Calculated properties

| formula | symmetry | case | functional | remark | result |
|---|---|---|---|---|---|
| monoclinic HfO2 | P21/c | interstitial W, net spin 1 μB at charge +5 and 0 μB at charge +4 | DD-r²SCAN | the spin is unsure; an unsure charge correction; the host also self-traps holes; such values missed their lab check | free-to-bound emission linewidth at 0 K (hole capture in charge state +4) 0.49 eV |
| β-Si3N4 | - | complex of a Si-on-N antisite defect and a H interstitial defect (Si_{N}–H_{i}), on N bonded to 3 Si at 1.73 Å on average, magnetization 0 μB per cell at charge +2 and 1 μB per cell at charge +1, not the lowest-energy form at charge +1 | HISS | one charge is never the lowest (negative U); the pair isn't bound at some charges; such values missed their lab check | full width at half maximum of the emission band at 0 K for electron capture at charge +2 0.54 eV; free-to-bound emission linewidth at 0 K (hole capture in charge state +1) 0.63 eV |